First-principles data

[r2SCAN+rVV10] MnZrSe3 in P-31m: net magnetic moment μ = 0.0 μB/atom
[DFT (r2SCAN)] Sm16AsS15 in P4/mmm, (100) surface: surface energy = 0.7 J/m2